Compound & Case & Method & Remark & Thermodynamic charge-state transition energy (0/-1) measured from the valence band top of amorphous Al₂O₃ [eV] & Thermodynamic charge-state transition energy (-1/-2) measured from the valence band top of amorphous Al₂O₃ [eV] \\
\hline
interstitial O atom in the vicinity of the a-Al₂O₃/a-SiO₂ interface & in a-Al₂O₃, 0.5 Å from interface 2, nearest neighbours 1 O + 1 Si (q = +1) and 1 Al + 1 Si (q = -2) & HISS & one site in one model; the defect moves or rebonds away from this site; the same calculation in HSE06 missed its lab check & 2.57 & 2.67 \\